{"compound": "NiAl2O4 (nickel(II) aluminate)", "space_group": "I41/amd", "system": "Se at the Ni position, 1 in 4", "method": "DFT-r2SCAN", "density of states within about 0.4 eV of the Fermi energy [states/eV per atom]": 0.030, "spin polarisation of the electronic states near the Fermi level [%]": -62.09, "net spin magnetisation per cell [Bohr magnetons]": 6, "largest atomic spin magnetic moment [Bohr magnetons]": 1.715}